When a (110)-oriented La2Si2O7 surface (C2/m, monoclinic) (17.0 Å thick film) is calculated with GGA-PBEsol, the specific surface energy is 0.83 J m-2.
We ran PET-OMat-S (machine-learned potential) on SrRhNiGa2 (I-4m2, tetragonal) and found that its mean atomic volume is 19.1 Å³ per atom.
We ran r²SCAN on a neutral Al vacancy (site 1 of 2) in defect chalcopyrite CdAl2S4 (I-4) (35-atom cell) and found that its net spin magnetic moment per cell is 1 μB and its largest local magnetic moment (spin contribution) is 0.136 μB.
When Pt3GeBi5 (P31m, trigonal) is calculated with GGA-PBEsol (remark: doubtful), the density of electronic states g(E) within roughly 0.2 eV on either side of the Fermi level is 0.474 states/eV per atom.
When a (100)-oriented CaTiN2 surface (Pmmn, orthorhombic) (5.4 Å thick film) is calculated with optB88-vdW, the ionization potential is 3.87 eV.
We ran r²SCAN on the (100) surface of In4GaAs2Sb3 (Imm2) (6.7 Å film) and found that its ionization potential is 4.84 eV.
We ran r²SCAN on a (10-10)-oriented ScGaAl2O6 surface (P-3m1, trigonal) (5.4 Å thick film) and found that its average distance from each atom to its closest neighbor is 1.849 angstrom, its geometric slab thickness excluding atomic radii is 4.709 angstrom and its shortest interatomic contact is 1.715 angstrom.
When SrCaNiZn (R3m, rhombohedral) is calculated with HISS, the density of electronic states g(E) within roughly 0.4 eV on either side of the Fermi level is 0.514 states/eV per atom.